| compound | system | method | remark | result |
|---|---|---|---|---|
| ZnS (wurtzite), Ca content 4.17% of cation sites | stress-free, one quasi-random Zn46Ca2S48 cell, uniform polarization reversal through the layered hexagonal structure | LDA | not checked against measurements | switching barrier 326.7 meV per formula unit; energy of the reversed state relative to the start, with the dopants left in place 0.0 meV per formula unit; spontaneous polarization (half the charge switched along c) 64.8 μC/cm² |
| La,V-codoped polar orthorhombic HfO$_{2}$ (Pca2₁) with 6.25% La and 6.25% V on the cation sites | stress-free, one quasi-random Hf28La2V2O64 cell, uniform polarization reversal with the polar and spacer layers swapping roles | PBEsol | not checked against measurements; another path to the same state is lower | switching barrier 45.7 meV per formula unit |